Computed values

Q: What does r2SCAN+rVV10 give for tetragonal FeCo2NiN (iron cobalt nickel nitride) (P4/mmm) (on the lattice of FeCo2PdN)?
A: The density of states N(E) averaged over approximately EF ± 0.2 eV is 0.659 states/eV per atom, the DOS spin polarization near EF is -70.43 % and the largest single-site spin moment (m_max) is 2.868 μ_B.